Compound	Case	Method	Remark	Result
hydroxylated monoclinic ZrO2(-111) with 4.5 bridging OH per nm²	ordered monolayer of the silanetriol C18H40O3Si (O-H* + R-Si(OH)3 → O-Si(OH)2R* + H2O, R = octadecyl), grafting density 4.51 molecules/nm², 2 per simulation cell	rev-vdW-DF2	not checked against measurements; the silanes aren't cross-linked; includes a rearrangement of the surface	reaction energy per molecule relative to the uncoated surface and gas-phase molecules (negative = favorable) -2.43 eV; reaction energy per unit area relative to the uncoated surface and gas-phase molecules (negative = favorable) -11.0 eV/nm²
AlN(10-10) with coadsorbed NH2 and H, one on each first-layer Al and N atom, respectively	F atom (bonded to W; one of 6 alike) of intact adsorbed WF6, areal coverage of 1.08 per square nanometer	r2SCAN+rVV10	at best metastable, as a reacted form is lower; a bond of the surface opens	F–W bond length 1.89 angstrom; z − z(top heavy atom of the adsorbate-free surface) 2.4 angstrom